Formula	Symmetry	Theory	Result
LaInSn6	P4/mmm	r2SCAN	mean Bader effective charge Q$_{B}$ of La 1.35 e; mean Bader effective charge Q$_{B}$ of In 0.21 e; mean Bader effective charge Q$_{B}$ of Sn -0.26 e
MgTaRu$_{2}$	P4/mmm, No. 123	r2SCAN	mean Bader effective charge Q$_{B}$ of Mg 1.58 e; mean Bader effective charge Q$_{B}$ of Ta 1.33 e; mean Bader effective charge Q$_{B}$ of Ru -1.45 e
LaMgGeH	P4/nmm, No. 129	r2SCAN	mean Bader effective charge Q$_{B}$ of La 1.61 e; mean Bader effective charge Q$_{B}$ of Mg 1.50 e; mean Bader effective charge Q$_{B}$ of Ge -2.44 e; mean Bader effective charge Q$_{B}$ of H -0.67 e
Ba$_{2}$MgPt$_{3}$Ge$_{4}$	P$\bar{4}$m2, No. 115	r2SCAN	mean Bader effective charge Q$_{B}$ of Ba 1.26 e; mean Bader effective charge Q$_{B}$ of Mg 1.53 e; mean Bader effective charge Q$_{B}$ of Pt -1.12 e; mean Bader effective charge Q$_{B}$ of Ge -0.17 e
C$_{12}$H$_{8}$I$_{4}$N$_{2}$O$_{2}$Ru	P$\bar{1}$, No. 2	r2SCAN+rVV10	mean Bader effective charge Q$_{B}$ of N -1.31 e; mean Bader effective charge Q$_{B}$ of H 0.09 e; mean Bader effective charge Q$_{B}$ of Ru 0.97 e; mean Bader effective charge Q$_{B}$ of C 0.34 e; mean Bader effective charge Q$_{B}$ of O -1.19 e; mean Bader effective charge Q$_{B}$ of I -0.20 e
CaMg9Ag2	I41/amd	r2SCAN	mean Bader effective charge Q$_{B}$ of Ca 1.36 e; mean Bader effective charge Q$_{B}$ of Ag -4.13 e
Ac$_{3}$Al$_{5}$SnO$_{14}$	P321, No. 150	r2SCAN	mean Bader effective charge Q$_{B}$ of Al 2.56 e; mean Bader effective charge Q$_{B}$ of Ac 2.35 e; mean Bader effective charge Q$_{B}$ of Sn 2.58 e; mean Bader effective charge Q$_{B}$ of O -1.60 e
quasi-skutterudite Sr$_{3}$Rh$_{4}$Sn$_{13}$	Pm$\bar{3}$n, No. 223	r2SCAN	mean Bader effective charge Q$_{B}$ of Sr 1.35 e; mean Bader effective charge Q$_{B}$ of Rh -1.03 e; mean Bader effective charge Q$_{B}$ of Sn 0.00 e
ErWO4Cl	C2/m	r2SCAN	mean Bader effective charge Q$_{B}$ of Er 2.28 e; mean Bader effective charge Q$_{B}$ of W 3.00 e; mean Bader effective charge Q$_{B}$ of O -1.14 e; mean Bader effective charge Q$_{B}$ of Cl -0.74 e
AgP$_{3}$Se$_{6}$	C2, No. 5	r2SCAN+rVV10	mean Bader effective charge Q$_{B}$ of Ag 0.38 e; mean Bader effective charge Q$_{B}$ of P 0.42 e; mean Bader effective charge Q$_{B}$ of Se -0.27 e
CaLaAuTe3	P21/m	r2SCAN+rVV10	mean Bader effective charge Q$_{B}$ of Ca 1.49 e; mean Bader effective charge Q$_{B}$ of La 1.72 e; mean Bader effective charge Q$_{B}$ of Au -0.37 e; mean Bader effective charge Q$_{B}$ of Te -0.94 e
Na$_{3}$Br$_{2}$Cl	Immm, No. 71	r2SCAN+rVV10	mean Bader effective charge Q$_{B}$ of Na 0.87 e; mean Bader effective charge Q$_{B}$ of Br -0.87 e; mean Bader effective charge Q$_{B}$ of Cl -0.89 e